DFT results

Rb2Mg(SO4)2·6H2O in P21/c by r²SCAN => elastic constant C$_{46}$ -0.1 GPa
BiRh$_{2}$SnSr in P4/nmm by r²SCAN => bulk resistivity times mean free path along the axis where the product is largest 28.6 ×10⁻¹⁶ Ω m²
CsH$_{4}$NO in C2/m by r2SCAN+rVV10 => energy above hull (E$_{hull}$) 24 meV atom⁻¹, E$_{coh}$ 3.37 eV/atom, density 3.20 g/cm3
AlSe (aluminium monoselenide) in P$\bar{6}$m2 by r2SCAN+rVV10 shifted to the HSE06 gap => zero-frequency electronic refractive index 2.50, optical permittivity ε$_{opt}$ 6.26, n at 589 nm 2.69, birefringence in the long-wavelength limit 0.127, birefringence (λ = 589 nm) 0.157, direct absorption onset at α = 1 μm⁻¹ 3.00 eV